Calculated properties

Ba6 O2 Sn1 Zn1 [No. 38] by r2SCAN → modulus of rigidity 15 GPa, E-modulus 37 GPa
LaRu2Si2 [I4/mmm] by r2SCAN+rVV10 → modulus of rigidity 82 GPa, E-modulus 203 GPa